DFT results

* (110) YRh₂ surface (space group Fd3̄m, No. 227), outermost layer a half-occupied layer of Rh, subsurface YRh: r²SCAN direction-averaged surface stress (tensile positive) 1.5 N/m
* ordered Hg₀.₅Zn₀.₅Se (space group Pna2₁, No. 33), Cr_Zn: r²SCAN+rVV10 with HSE06 band edges unpaired-spin count for q = +2 2, unpaired-spin count for q = +1 3, unpaired-spin count for q = 0 4
* Ca2ScRuO6 (space group P21/c): r²SCAN formation energy -2.77 eV/atom
* AlPSe3S (space group P1), (021) surface, ending in 2 Se over AlP, from the bulk band edges: r²SCAN+rVV10 IP 6.48 eV
* Sc4Te3Se (space group Cmmm), (201) surface, ending in Sc over Sc2Te3Se: r²SCAN E_surf 0.44 J m-2
* ordered Hf₀.₅Zr₀.₅O₂ (space group Pc, No. 7), Y_Hf–W_Hf center, compositionally ordered alloy: HSE (remark: the host may rearrange around Y_Hf(+1)) E_b (energy cost of separating the pair) for Fermi level at the host's own trapped hole's level 0.06 eV
* Fr₂ZrW₃O₁₂ (space group C2, No. 5), Zrᵢ: r²SCAN with HSE06 band edges ε(3+/4+) − E_v 2.99 eV, E_c − ε(3+/4+) 1.40 eV
* ordered Mg₀.₅Zn₀.₅Se₀.₅S₀.₅ (space group R3m, No. 160), S_Se, in the growth regime where the defect forms most readily: r²SCAN with HSE06 band edges formation energy (charge 0, Fermi level at VBM) 0.12 eV
* (011̄) triclinic zinc molybdenum oxide surface, outermost layer O, subsurface 2 O: r²SCAN direction-averaged surface stress (tensile positive) 1.5 N/m
* 2H-copper aluminum dioxide (space group P6₃/mmc, No. 194), N_O, in the growth regime where the defect forms most readily: r²SCAN with HSE06 band edges (remark: further charges may be stable) defect formation energy E^f for a mid-gap Fermi level 3.24 eV
* KPrS2 (space group R-3m), (0001) surface, ending in half a plane of K over S, from the bulk band edges: r²SCAN+rVV10 (remark: 4f levels left out) IP 2.57 eV
* Ni₃Sb₄O₆F₆ (space group I4̄3m, No. 217), neutral Vac_O, O-rich: r²SCAN+U change in net magnetic moment 0.0 Bohr magnetons